C on O's site with added H near the interface of amorphous Al2O3 on β-Ga2O3(-201) (depth 3.4 Å in β-Ga2O3 (from interface 1)) was studied in hybrid DFT (HSE06) (remark: one site in one model), where its net spin moment (charge state +1) equals 0.00 μB.
Within HSE06//r2SCAN+rVV10, a single F atom adsorbed on monolayer 1T-HfS2 (remark: the same calculation in r2SCAN+rVV10 missed its lab check on barriers; the program warned about an electronic state; may depend on the cell and k-mesh) is found to have a hopping diffusion barrier in the easiest direction of 0.858 eV.
A Va_{Sn} center in rutile SnO2 [P42/mnm] (spin magnetic moments of 1 and 0 μB in charge states -3 and -4, respectively) was studied in hybrid DFT (HSE06) (remark: an unsure charge correction), where its transition level above valence band (-3/-4) equals 2.44 eV and its transition level below conduction band (-3/-4) equals 0.42 eV.
The (Sc_{Hf}–C_{O}) defect complex in baddeleyite-type HfO2 (charge +2, spin 1/2, on the O site with 3 Hf at a mean 2.08 Å, about C1 symmetry, nucleus: C with 2 O at 1.37 to 1.42 Å, 2 Hf at 2.29 to 2.44 Å and 1 Sc at 2.65 Å, part of the defect and with the most spin) was studied in r2SCAN on HSE06 geometries (remark: in a test radical the isotropic part was over 25% off the all-electron value), where its isotropic ¹³C hyperfine coupling a equals 129 MHz and its axial ¹³C hyperfine coupling b (A∥ = a + 2b) equals 61.4 MHz.